Calculated properties

Formula	Case	Method	Remark	ΔEB(Ru 3d5/2) relative to the substrate line [eV]
bare RuAl (110) substrate	surface Ru atom (bonded to H, 6 Al and 4 Ru; 0.1 Å above the adsorbate-free surface's top heavy atom) beside reacted AlHMe2 (split into C2H6Al (on Ru) and H (on Ru)), θ = 1.00 nm⁻²	PBEsol ΔSCF on r²SCAN+rVV10 geometries	its lab check passed, but had no case like this; other products may be lower	-0.06